Computed values

1. Mo2C (Pbcn), ion: Mo, by: vacancy, directions: 1: a learned potential (on structures that it relaxed and DFT didn't) Mo vacancy migration barrier along the lowest-energy path (machine-learning potential) 2.44 eV